DFT results

Task: estimate the DFT-r2SCAN result for fluorine incorporated in place of oxygen in an amorphous InGaZnO4 network quenched at 3 kelvin per picosecond (nearest neighbors of the original O atom: Ga (1.85 Å), Zn (1.97 Å), Zn (2.14 Å), In (2.21 Å)) (remark: a learned potential made the glass; not checked against measurements; one site in one model).
Answer: Fermi level, counted upwards from the conduction band minimum, at which the ion takes two electrons and parts into a neutral O vacancy and a distant ion (charge +1) 0.75 eV

Task: estimate the DFT-HSE06 result for F on O's site in amorphous Ga-Zn oxide (Ga:Zn = 1:2) (at an O site originally bonded to Ga at 1.83 Å, Ga at 1.85 Å, Zn at 1.99 Å) (remark: a learned potential made the glass; not checked against measurements; one site in one model; includes a lasting rearrangement of the glass).
Answer: Fermi level, counted upwards from the conduction band minimum, at which the ion takes two electrons and parts into a neutral O vacancy and a distant ion (charge +1) 0.35 eV

Task: estimate the HISS result for fluorine substituting for oxygen in amorphous indium zinc oxide with In:Zn = 1:5 (O site, first-shell Zn at 1.93, 1.99, 2.04 and 2.07 Å in the undefected cell) (remark: a learned potential made the glass; not checked against measurements; one site in one model).
Answer: Fermi level, counted upwards from the conduction band minimum, at which the ion takes two electrons and parts into a neutral O vacancy and a distant ion (charge +1) 1.36 eV